r²SCAN run on ScNi9Sb2 (space group P4/mmm) finished: states at the Fermi level per eV per atom of its element (Sc 3d) = 0.077, states at the Fermi level per eV per atom of its element (Ni 3d) = 0.39, states at the Fermi level per eV per atom of its element (Sb 5s) = 0.007, states at the Fermi level per eV per atom of its element (Sb 5p) = 0.30
r²SCAN run on La8PtGe5 (space group I-4) finished: states at the Fermi level per eV per atom of its element (La 5d) = 0.36, states at the Fermi level per eV per atom of its element (La 4f) = 0.028, states at the Fermi level per eV per atom of its element (Pt 5d) = 0.034, states at the Fermi level per eV per atom of its element (Ge 4s) = 0.005, states at the Fermi level per eV per atom of its element (Ge 4p) = 0.077